According to RPBE, orthorhombic Hf₃ZrO₈ (space group Pmm2, #25) has a calculated minimum direct band gap of 4.546 eV.

According to HSE06@PBE, Rb2SiF6 (space group Fm-3m) has a calculated minimum direct band gap of 9.588 eV.

According to PBEsol, HfSnTe4 (space group I-4) (+1.2% biaxial strain in the (001) plane) has a calculated minimum direct band gap of 0.553 eV.

According to HSE06+D3(BJ), monoclinic MgCd₂HgTe₄ (space group Cm, #8) (uniaxial [001] strain of +1.2%) has a calculated minimum direct band gap of 1.486 eV.

At the HSE06@PBE level, orthorhombic SnSiO₄ (space group Cmmm, #65) (-1.5% biaxial strain parallel to (001)) shows a calculated minimum direct band gap of 3.921 eV.

According to B3LYP, cubic HfSiO₄ (space group F-43m, #216) (in the unit cell of TiSiO₄) has a calculated minimum direct band gap of 6.716 eV.

At the PBE level, rhombohedral InAlO₃ (space group R-3, #148) (in the unit cell of GaAlO₃) shows a calculated minimum direct band gap of 3.636 eV.

At the PBEsol level, GeSi9 (space group R3m) shows a calculated minimum direct band gap of 1.345 eV.

According to LDA, trigonal LiSbO₂ (space group P3m1, #156) (at 4 GPa) (remark: doubtful) has a calculated minimum direct band gap of 0.507 eV.

At the mBJ level, trigonal YBiIn₂O₆ (space group P-3m1, #164) ((0001)-plane biaxial strain: +4.5%, cell clamped out of plane) shows a calculated minimum direct band gap of 3.141 eV.

According to PBE, orthorhombic Al₈As₇Sb (space group Pmm2, #25) has a calculated minimum direct band gap of 1.028 eV.

According to r²SCAN, trigonal HgCdSeTe (space group P3m1, #156) (remark: doubtful: the gap is so narrow that the bands may be crossed or inverted) has a calculated minimum direct band gap of 0.078 eV.

At the PBEsol level, trigonal MgCd₂O₃ (space group P-3m1, #164) (-2% biaxial strain parallel to (0001)) shows a calculated minimum direct band gap of 0.623 eV.

At the HSE06 level, monoclinic In₆P₅As (space group Pm, #6) (+2% biaxial strain parallel to (001)) shows a calculated minimum direct band gap of 1.015 eV.

At the AM05 level, orthorhombic CdZnF₄ (space group Cmmm, #65) (uniaxial [100] strain of -1%) shows a calculated minimum direct band gap of 3.244 eV.

At the HSE06@PBE level, tetragonal HfZrO₄ (space group I4₁/a, #88) shows a calculated minimum direct band gap of 6.347 eV.